Computed values

Q: What does r²SCAN+rVV10//rev-vdW-DF2 give for CNC(CH₃)NC* + O* -> CNC(CH₂)NC* + OH* on Ru (0001) (remark: not checked against measurements)?
A: The ΔE$_{rxn}$ (species adsorbed separately) is 0.64 eV.

Q: What does r²SCAN+rVV10//rev-vdW-DF2 give for the reaction HBr* → Br* + H* on Mo(110) precovered with 8.0 N per nm² (1.12 nm² cell) (remark: not checked against measurements)?
A: The ΔE$_{rxn}$ (species adsorbed separately) is -1.45 eV.